Calculated properties

When vanadium (V, which isn't a vacancy) on Si's site in 3C-SiC [F-43m] (net spin 0 μB at charge +1 and 1 μB at charge 0) is calculated with HSE06 + one-dimensional multiphonon theory (remark: other routes probably dominate; such values missed their lab check badly, and real capture can be far faster), the direct multiphonon capture cross-section at 150 K (hole capture at charge 0) is 2.4e-23 cm², the direct multiphonon capture cross-section at 450 K (hole capture at charge 0) is 2.6e-23 cm², the direct multiphonon capture coefficient at 300 K (hole capture at charge 0) is 1.8e-16 cm³/s and the activation energy of the capture cross-section near 300 K (hole capture at charge 0) is 0.00 eV.

We ran HSE06 + one-dimensional multiphonon theory on Si$_\text{Al}$–H$_\text{i}$ in α-Al$_{2}$O$_{3}$ (net spin moment: 1 μB for charge +1, 0 μB for charge 0, metastable defect configuration for charge 0) (remark: one charge is never the lowest (negative U); other routes probably dominate; such values missed their lab check badly, and real capture can be far faster) and found that its direct multiphonon capture cross-section at 150 K (hole capture at charge 0) is 3.9e-23 cm², its direct multiphonon capture cross-section at 450 K (hole capture at charge 0) is 2.7e-22 cm², its direct multiphonon capture coefficient at 300 K (hole capture at charge 0) is 6.4e-16 cm³/s and its activation energy of the capture cross-section near 300 K (hole capture at charge 0) is 0.06 eV.